Simulation summary

When Rb2InBiBr4Cl2 (P1) is calculated with GW (G0W0 from PBE), the calculated bandgap energy is 3.04 eV.
When Ta7Pt (I4/mmm) (-1% uniaxial strain along [100]) is calculated with LDA (VWN), the calculated bandgap energy is 0.00 eV.